GeO2 on (001) germanium (model 2), Ge atom (bonded to 4 O at 1.74 to 1.75 Å; 4.4 Å into the amorphous GeO2 from the interface) in a stack | HSE (remark: one small model of the interface) | ground-state IAO charge of Ge: 1.67 e
amorphous TiO2 with 4.1 OH/nm², reaction O-H* + butanal → O-(butanal·H)*, lateral cell area 1.46 nm², under 10 Pa of gas | transition-state theory on rev-vdW-DF2//r2SCAN+rVV10 (remark: this method missed its lab check on sticking probabilities; one patch of a glass that a learned potential made; the product can fall back, so it assumes a further step that takes 1 s) | log10(net TOF / s⁻¹) at 150 °C, without competing reactions: -6.5 | log10(net TOF / s⁻¹) at 250 °C, without competing reactions: -8.0 | log10(net TOF / s⁻¹) at 350 °C, without competing reactions: -9.0 | log10(net TOF / s⁻¹) at 450 °C, without competing reactions: -9.7